{"compound": "aluminum adatom on free-standing single-layer 1T-SnS2", "method": "r²SCAN+rVV10", "remark": "a shallow level, mostly set by the cell's size; depends on the cell's size; the adatom has sunk in, nearly as a split interstitial; the same atoms are lower as another defect; such values missed their lab check", "E(0/+) - E_VBM [eV]": 1.53, "E_CBM - E(0/+) [eV]": 0.42, "ε(+1/0) vs. vacuum [eV]": -5.58}